- two-atom system of uncharged Sn and Sb in free space, lowest-energy spin-unrestricted solution found: scalar-relativistic r2SCAN ⟨S²⟩ at 0.8 Å 3.76, ⟨S²⟩ at 0.9 Å 0.76, ⟨S²⟩ at 1 Å 0.75, ⟨S²⟩ at 1.1 Å 0.75, ⟨S²⟩ at 1.2 Å 0.75, ⟨S²⟩ at 1.3 Å 0.75
- amorphous SiO2 surface bearing 4.1 OH groups per nm², bis(ethylcyclopentadienyl)ruthenium adsorbed on a full inhibitor layer of butyltrihydroxysilane (bound by Si(nBu)(OH)3 + H* → SiC4H11O2* + H2O; 2.8 per nm²), less one molecule per cell,, 1.45 nm² periodic slab, gas held at 10 Pa: transition-state theory on optB88-vdW//r2SCAN+rVV10 (remark: not checked against measurements; one patch of a glass that a learned potential made; the slab has a lower form; with estimated vibrations) log10(θ) at adsorption-desorption equilibrium for the intact molecule, 250 °C, reactions ignored -1.9
- low-density amorphous InGaZnO4 (5.24 g/cm³), O atom (bonded to 2 Ga and 1 Zn; 2.62 Å from the defect) at an O vacancy holding one H (charge -1; as H on metal; the missing O was bonded to 1 Ga and 2 Zn; nearest metals Zn at 1.6 Å, Ga at 1.7 Å, Zn at 2.1 Å, Zn at 2.8 Å and Zn at 3.7 Å): DFT (r2SCAN) (remark: such values missed their lab check; a learned potential made the glass; it may ionize in a larger cell; metals trap two of the electrons, and in HSE06 such forms are almost never as stable as charge +1; the sign means little, as η is near 1) C_Q(¹⁷O) -5.26 MHz, asymmetry parameter η of the electric field gradient tensor 1
- β-trisilicon tetranitride, O–P defect pair (O(i)–P(Si)), net charge 0, electron spin 1/2, roughly Cs local symmetry: r2SCAN on HSE06 geometries combined contribution of all nitrogen atoms to the net spin magnetisation 0.99 electrons, combined contribution of all oxygen atoms to the net spin magnetisation 0.00 electrons, combined contribution of all phosphorus atoms to the net spin magnetisation 0.00 electrons, combined contribution of all silicon atoms to the net spin magnetisation 0.01 electrons
- reaction Ti(CH3CH(CH3)O)3(NH3)* → Ti(CH3CH(CH3)O)3(NH2)* + H* on N/Ti-terminated TiN(100): r2SCAN+rVV10//rev-vdW-DF2 (remark: the same calculation in rev-vdW-DF2 missed its lab check) activation energy from the adsorbed reactant 0.57 eV
- CH2NH2(ads) → CH2(ads) + NH2(ads) on C54-phase TiSi2(111) with Si termination: rev-vdW-DF2 C–N distance in the transition state, breaking bond 1.98 Å, ν_imag of the transition state (magnitude, slab frozen) 480 cm^-1, q_ads(TS), net Bader charge -1.05 e, ΔZPE‡ (forward) -0.14 eV
- sixth transition state in the aqueous cleavage of the Si-N bond of Si(NHSiH3)2F-NHSiH3 (a cluster model of silicon nitride) by HF with HCl, 3 further explicit waters, etchant at 1 mol/L, its parts already together, associative path; at this point: Si-N breaks: B3LYP-D4/C-PCM Si–N(leaving group) distance 3.004 Å, imaginary frequency (absolute value) 74 cm^-1
- clean NiSi(010) facet (space group No. 62 in the Pnma setting, shortest lattice vector b), reaction SiMe3(NMe2) → SiMe3* + NMe2* (SiMe3(NMe2) = (dimethylamino)trimethylsilane), 1.13 nm² periodic slab, gas held at 10 Pa: transition-state theory on r2SCAN+rVV10 (remark: this method missed its lab check on sticking probabilities; the product can fall back, so it assumes a further step that takes 1 s; the slab has a lower form) lg(r_net / s⁻¹) per site, competing pathways excluded, T = 150 °C -0.1, lg(r_net / s⁻¹) per site, competing pathways excluded, T = 250 °C -0.8, lg(r_net / s⁻¹) per site, competing pathways excluded, T = 350 °C -3.0, lg(r_net / s⁻¹) per site, competing pathways excluded, T = 450 °C -4.7
- YMgCu4 (space group F-43m): TASK (remark: not checked against measurements) G/A (ballistic) across (001) 0.508 ×10¹⁵ S/m², G/A (ballistic) across (110) 0.567 ×10¹⁵ S/m², G/A (ballistic) across (111) 0.570 ×10¹⁵ S/m², ⟨G/A⟩ in the ballistic limit, averaged over all plane normals 0.551 ×10¹⁵ S/m²
- Si (space group Fd-3m), ordered alloy with Ge on 1 of 8 Si sites, neutral Si7Ge cell of symmetry P-43m: DFT (r2SCAN) mean a-axis lattice parameter in terms of the host cell 5.465 Å, ΔV per Ge atom vs. the undoped host 2.3 Å³
- polar orthorhombic (Pca21) HfO2 with La on 3.12% of the cation sites and Ta on 3.12% of the cation sites, stress-free, one quasi-random Hf30LaTaO64 cell, single domain, axis 1 the long one and 3 along the polarization as counted from fluorite: r2SCAN+rVV10 (remark: not checked against measurements) piezoelectric strain coefficient d33 -2.4 pm/V, piezoelectric strain coefficient d31 -3.2 pm/V, piezoelectric strain coefficient d32 -1.6 pm/V, piezoelectric strain coefficient d15 -2.6 pm/V, piezoelectric strain coefficient d24 7.0 pm/V, d33,f piezo coefficient of a clamped thin film (c-axis direction) -3.89 pm/V
- rutile VO2 (space group P42/mnm): RPBE//rev-vdW-DF2 (remark: not checked against measurements; has imaginary modes; open d shells are described poorly without a U) Gibbs energy of formation, harmonic approximation, 200 °C, O2 pressure 1 bar, from solid V -1.871 eV/atom, Gibbs energy of formation, harmonic approximation, 300 °C, O2 pressure 1 bar, from solid V -1.814 eV/atom, Gibbs energy of formation, harmonic approximation, 400 °C, O2 pressure 1 bar, from solid V -1.757 eV/atom
- HfSiO4 (hafnium(IV) silicate) (space group I4_1/amd), H–Si defect pair (H(i)–Si(Hf)), charge -1, C1 symmetry, local vibrational mode: the 2nd highest of 4, a bend or wag of H across its bond to Si, in a phonon gap: DFT (r2SCAN) (remark: its lab check passed, but had no case like this) harmonic vibrational wavenumber 850 cm^-1, wavenumber ν̃ in the harmonic approximation (Si-30 replacing Si-28 on the defect's Si site) 849 cm^-1, ¹⁸O-labelled mode wavenumber in the harmonic approximation (label replacing one ¹⁶O at 1.67 Å from the Si of the defect) 844 cm^-1
- ring-opening step cyclo[C(C)CCC(C)CHCH]* -> CCCHCHC(C)CC* on the Ru(10-15) surface: harmonic transition-state theory on optB88-vdW//rev-vdW-DF2 (remark: the same calculation in rev-vdW-DF2 missed its lab check on barriers) log10 of the rate constant of the forward reaction in s⁻¹ at 200 °C 2.2, log10 of the rate constant of the forward reaction in s⁻¹ at 300 °C 4.2, log10 of the rate constant of the forward reaction in s⁻¹ at 400 °C 5.7, log10 of the reverse rate constant in s⁻¹ at 300 °C -1.7
- (Ca, Ti)-codoped w-AlN with Ca on 8.33% and Ti on 8.33% of cation sites, (0001) film, +2% biaxial strain, one Al40Ca4Ti4N48 SQS: r2SCAN+rVV10 effective coordination number of Al 3.9, mean bond length around Al 1.912 Å, effective coordination number of Ca 4.1, mean bond length around Ca 2.265 Å, effective coordination number of Ti 4.0, mean bond length around Ti 1.952 Å
- the reaction Al(CH3)3Cl* + MoO2Cl* → Al(CH3)2Cl* + MoO2(CH3)Cl* on Mo(110): harmonic transition-state theory on optB88-vdW//rev-vdW-DF2 (remark: the same calculation in rev-vdW-DF2 missed its lab check on barriers; a pose with a barely broken bond is lower; a lower minimum lies just before the saddle; only an estimate, as no saddle converged; further bonds break past the saddle) 200 °C forward rate constant per site at unit coverages, log10(k/s⁻¹) 5.8, 300 °C forward rate constant per site at unit coverages, log10(k/s⁻¹) 6.6, 400 °C forward rate constant per site at unit coverages, log10(k/s⁻¹) 7.2